Formula; Case; Functional; Remark; Result
a-Ga-Zn-O (cation ratio Ga:Zn = 1:1); "Zn atom (bonded to 4 O; 2.65 Å from the defect) at interstitial H (charge -1; as H on metal; nearest metals Zn at 1.7 Å, Ga at 1.8 Å, Zn at 2.6 Å, Ga at 2.7 Å and Zn at 2.7 Å)"; r²SCAN; "such values missed their lab check; a learned potential made the glass; usually not the lowest form at this charge"; "electric quadrupole interaction constant C_Q(⁶⁷Zn) 14.5 MHz; EFG tensor asymmetry 0.58"
baddeleyite-type HfO2; complex of a substitutional Sn impurity at the Hf site and a substitutional Si impurity at the Hf site, charge +1, spin 1/2, about C1 symmetry, nucleus: Sn with 6 O at 1.99 to 2.11 Å, part of the defect, 4.86 Å from the atom with the most spin; HSE06; -; spin density integrated over the atom's Voronoi cell 0.000 electrons
clean InP(110) slab; "surface In atom (bonded to 3 P, and to O of the adsorbate; 0.4 Å below the adsorbate-free surface's top heavy atom) beside reacted H2O2 (split into O (on P) and H2O (on In)), surface concentration Γ = 0.68 nm⁻²"; HSE06 ΔSCF on r2SCAN+rVV10 geometries; "its lab check passed, but had no case like this; other products may be lower"; XPS chemical shift of In 3d5/2 from the substrate component -0.02 eV
product complex of the gas-phase ligand exchange Zr(N(CH3)2)4 + Al(CH3)3 → Zr(N(CH3)2)3(CH3) + Al(N(CH3)2)(CH3)2; S = 0; ωB97X-D3(BJ); -; "r_Al–N (bond formed during the reaction) 1.92 Å; Mayer bond order (MBO) of the Al–N bond created during the reaction 0.62"
amorphous In-Zn oxide (In:Zn = 1:5); "O atom (of a hydroxyl; neighbours Zn at 1.97 Å (which has 5 O), Zn at 2.05 Å (5 O), Zn at 2.09 Å (5 O); H at 0.969 Å; 0.97 Å from the defect) at interstitial H (charge +1; as a hydroxyl; nearest metals Zn at 2.4 Å, Zn at 2.5 Å, Zn at 2.5 Å, Zn at 2.6 Å and Zn at 2.6 Å)"; r²SCAN; "not checked against measurements; a learned potential made the glass; includes a lasting rearrangement of the glass; without the cell's charged background, about 0.2 eV higher per unit of positive charge; with the core hole its sign may differ"; "O 1s binding energy shift without final-state effects, relative to the O average in the defect-free film 0.49 eV; initial-state O 1s core-level binding energy shift relative to the same atom in the defect-free structure 1.02 eV"
bilayer of WSiGeN4 (N-Si-N-W-N-Ge-N from the bottom) midway between AbBcBbA BcCaCcB and AbBcBbA CaAbAaC stacking; stacking order: bottom → top, anions: uppercase; optB86b-vdW; not checked against measurements; "relative stacking energy (reference: AbBcBbA BcCaCcB) 10.45 meV per unit cell; interlayer separation measured between the facing planes of atoms 3.019 Å; electrostatic potential difference (vacuum above minus vacuum below) -1007.4 mV"
Ti on Ir's site in amorphous Ir45Ta55; mean over sites; PBEsol on r2SCAN geometries; "not checked against measurements; a learned potential made the glass; only 2 sites gave a value"; E_sub (vs. bulk Ti and bulk Ir) 0.32 eV
amorphous indium gallium zinc oxide with an atomic ratio of In:Ga:Zn = 1:2:1; O atom (neighbours Ga at 1.94 Å (which has 5 O), Zn at 2.09 Å (4 O), In at 2.23 Å (6 O), In at 2.38 Å (6 O)), quenched structure 7, no defects, broadening of 1 eV, energy axis shifted so the ZnO peak matches experiment; r2SCAN with half a core hole; "not checked against measurements; a learned potential made the glass"; "O K-edge XAS peak cross-section (1st of 3 peaks) 1.09 Mb; O K-edge XANES peak height (absolute cross section, 2nd of 3 peaks) 0.86 Mb; photoabsorption cross-section σ at the 3rd of 3 O K-edge peaks 1.14 Mb"
corundum (Al2O3); complex of a substitutional Zr impurity at the Al site and a substitutional La impurity at the Al site, charge -1, spin 1, about C1 symmetry, nucleus: O with 3 Al at 1.82 to 2.02 Å and 1 La at 2.42 Å, 3.35 Å from the atom with the most spin; DD-PBE0 on HSE06 geometries; -; "isotropic ¹⁷O hyperfine constant A_iso -6.16 MHz; axial component of the ¹⁷O hyperfine tensor, (A∥ − A_iso)/2 -1.54 MHz; ¹⁷O nuclear quadrupole coupling e²Qq/h 3.33 MHz; spin density integrated over the atom's Voronoi cell 0.045 electrons"
chlorine at the (11-23)[1-100] symmetric tilt grain boundary in hcp ruthenium; solute on the Ru site 1.0 Å away from the interface plane, boundary area of 0.83 nm² per solute atom; r²SCAN; this method missed its lab check; energy change on moving the solute from a substitutional site in bulk Ru to the segregation site -1.74 eV
silicon-rich hydrogenated amorphous silicon nitride (SiN:H) with 13% H (modelled as Si52N56H16); reaction Si-N + HBr → Si-Br + H-N of one molecule with one Si-N bond, at one 1.78 Å bond picked for a low transition state, with the attacked Si bonded to 3 N and 1 Si, and the leaving N to 3 Si at angles of 103° and 113° to the bond; rev-vdW-DF2 on r2SCAN+rVV10 geometries; "not checked against measurements; the glass is a bond-switching model"; relative energy ΔE of the reactant complex (free gas + empty glass = 0) -0.33 eV
Al2MgO4 spinel; substitutional Bi impurity at the Mg site; DD-RSH-CAM; -; lowest stable defect charge state -1 e